* GeTa₂ (space group #140), Sn dopant on a Ge site (SnGe), x_Sn = 25%: r2SCAN+D3(BJ)-ATM average DOS within approximately ±0.4 eV of the Fermi level 0.569 states/eV per atom